First-principles data

[r2SCAN+rVV10] ordered BaSe₀.₇₅S₀.₂₅ (R-3m): basal-plane hole effective mass = 0.98 m0, c-axis hole effective mass = 0.99 m0
[r2SCAN+rVV10] AuBaLaSe₃ (P2₁/m): hole eff. mass (b direction) = 0.37 m0, hole mass 4° off the bc-plane normal = 6.6 m0, hole band mass in a direction inclined at 4° to [001] = 30 m0
[r2SCAN+rVV10] C15H9BrMnN3O3 (P-1): hole effective mass mh* at 5° to the [110] axis = 4.4 m0, hole band mass in a direction inclined at 24° to [100] = 16 m0, hole effective mass mh* at 9° from the (001) normal = 27 m0
[r2SCAN+U] Ni₃O₁₁P₃ (P2₁/c): hole eff. mass (b direction) = 5.7 m0, hole band mass in a direction inclined at 9° to [100] = 35 m0, hole effective mass mh* at 9° from the (001) normal = 38 m0